Br at the S position (site 1 of 3) in orthorhombic HfSnS3Se in Imm2 (1 in 12) was studied in DFT-LDA, where its calculated energy gap between occupied and unoccupied states equals 0.000 eV.

A neutral C-on-S antisite defect in rhombohedral Y2CS in R-3m (28-atom cell) was studied in r2SCAN+D3(BJ)-ATM+SOC, where its calculated energy gap between occupied and unoccupied states equals 0.000 eV.

Within r²SCAN, In4Al2NP5 in Pm is found to have a calculated energy gap between occupied and unoccupied states of 0.071 eV.

Within HSE, a neutral Zn interstitial in CsCdZn3As3 in Pmm2 (32-atom cell) is found to have a calculated energy gap between occupied and unoccupied states of 0.000 eV.

Within HSE, Cd at the Ge position (site 2 of 3) in calcium metagermanate wollastonite (1 in 6) is found to have a calculated energy gap between occupied and unoccupied states of 2.102 eV, a total spin magnetic moment of the cell of 2 μ_B and a maximum local spin moment of 0.871 μ_B.

A neutral B vacancy (site 1 of 5) in monoclinic InB5N4As2 in Cm (36-atom cell) was studied in SG4, where its calculated energy gap between occupied and unoccupied states equals 0.000 eV.

A two-dimensional structure of TiS2I2 was studied in optPBE-vdW, where its calculated energy gap between occupied and unoccupied states equals 0.816 eV.

Within r²SCAN, Mn substituting for Cu in Cu2ZnGeS3Te in Cm (1 in 8) (remark: doubtful: the moment doesn't fit the electron count, so bands are partly filled on this k-mesh) is found to have a calculated energy gap between occupied and unoccupied states of 0.000 eV and a calculated width of the largest electronic gap close to E_F of 0.200 eV.

A neutral K-on-Cs antisite in CsKCdSn in Amm2 (32-atom cell) was studied in optPBE-vdW, where its calculated energy gap between occupied and unoccupied states equals 0.176 eV.

Within HSE, a neutral Cl vacancy (4-fold site) in KNa2SbCl6 in R3 (30-atom cell) is found to have a calculated energy gap between occupied and unoccupied states of 1.859 eV, a total spin magnetic moment of the cell of 1 μ_B and a maximum local spin moment of 0.392 μ_B.

SnW2MoS8 in P-6m2 was studied in r2SCAN+D3(BJ), where its calculated energy gap between occupied and unoccupied states equals 0.129 eV.

Fe at the vanadium position in tavorite-type VPO4F (1 in 4) was studied in Hartree-Fock, where its calculated energy gap between occupied and unoccupied states equals 9.996 eV.

Within rev-vdW-DF2, Pd at the Bi position (site 2 of 2) in rhombohedral barium bismuthate (1 in 8) is found to have a calculated energy gap between occupied and unoccupied states of 0.000 eV.

Cu at the Ru position in FeSi-type RuGe (1 in 16) was studied in r²SCAN, where its calculated energy gap between occupied and unoccupied states equals 0.000 eV.

Within HSE06+D3(BJ), Cl at the S position in monoclinic HfSn3S2Se6 in P2/m (1 in 4) is found to have a calculated energy gap between occupied and unoccupied states of 0.000 eV.

Within HSE, Cu at the Zn position in monoclinic CdZnSeTe in Cc (1 in 8) is found to have a calculated energy gap between occupied and unoccupied states of 0.000 eV.